First-principles data

Compound; Symmetry; Case; Functional; Remark; Isotropic part of the fluorine-19 hyperfine coupling [MHz]; Anisotropic ¹⁹F hyperfine constant b (A∥ = a + 2b) [MHz]
bixbyite In2O3; Ia-3; C on O's site next to F on O's site, charge 0, spin 1/2, about C1 symmetry, nucleus: F with 2 In at 2.16 to 2.19 Å, part of the defect, 3.0 Å from the atom with the most spin; HSE06; "this charge is never the stable one; in a test radical the isotropic part was over 25% off the all-electron value"; 5.44; 9.73